First-principles data

MnCuGa (space group P-6m2), (11-20) surface, 10.2 Å film / HSEsol / net magnetic moment: 1.3 μB/atom
TiTa2Nb2 (space group #12) / r2SCAN+SOC / volume: 18 Å³/atom